Simulation summary

Task: estimate the r2SCAN+rVV10 result for Hf0.5Zr0.5O2 (polar orthorhombic, No. 29) doped with La and Ta on 6.25% and 6.25% of the cation sites respectively ((001) layer biaxially strained by +2%, one Hf14Zr14La2Ta2O64 quasirandom cell, no configurational averaging).
Answer: mean Bader charge of La 2.16 e, mean Bader charge of Hf 2.73 e, mean Bader charge of Zr 2.69 e, mean Bader charge of Ta 3.02 e and mean Bader charge of O -1.35 e

Q: What does r2SCAN+rVV10 give for orthorhombic antipolar Hf0.5Zr0.5O2 (space group No. 61, Pbca) containing lanthanum on 6.25% and tungsten on 3.12% of its cation sites (stress-free, Zr15Hf14La2WO64 SQS supercell, one configuration)?
A: The mean Bader charge of La is 2.15 e, the mean Bader charge of Hf is 2.73 e, the mean Bader charge of Zr is 2.69 e, the mean Bader charge of W is 3.14 e and the mean Bader charge of O is -1.34 e.

Q: What does r2SCAN+rVV10 give for tetragonal (P42/nmc) HfO2:La with La at a cation-site fraction of 12.5% and compensating V_O at an O-site fraction of 3.12% (in-plane cell vectors of the polar phase's (001) plane scaled by +2% biaxial strain, own orientation of lowest energy, one special quasi-random Hf28La4O62 cell) (remark: the tetragonal cell is distorted, and is tetragonal only on average)?
A: The mean Bader charge of La is 2.15 e, the mean Bader charge of Hf is 2.72 e and the mean Bader charge of O is -1.37 e.

Q: What does r2SCAN+rVV10 give for HfO2 (polar orthorhombic, No. 29) doped with La and P on 3.12% and 3.12% of the cation sites respectively (stress-free, Hf30LaPO64 SQS supercell, one configuration)?
A: The mean Bader charge of La is 2.15 e, the mean Bader charge of Hf is 2.73 e, the mean Bader charge of P is 3.83 e and the mean Bader charge of O is -1.37 e.